Task: estimate the PBEsol result for TiSiC2 [P63mc] (on the lattice of HfSiC2).
Answer: Voigt–Reuss–Hill shear modulus 75.25 GPa, Hill Young's modulus E_H 185.3 GPa, C11 247.7 GPa, C12 53.84 GPa and C13 60.19 GPa

Task: estimate the PBEsol result for Mg₄CePtAg₂ [R3̄m, #166] (uniaxially strained by -1.5% along [112̄0], zero transverse strain).
Answer: electron spin polarization in an energy window around E_F 62.20 %, largest atomic spin magnetic moment 0.773 μB, total energy per atom referenced to zero strain 1.618 meV per atom and longitudinal stress in uniaxial tension (+) or compression (−) -1.584 GPa